| crystal | symmetry | system | theory | enthalpy of formation [eV per atom] |
|---|---|---|---|---|
| ordered InSe0.5S0.5 | R3m, no. 160 | freestanding sheet, 1L | PET-OMAD-S+D3(BJ) (machine-learned potential) | -0.40 |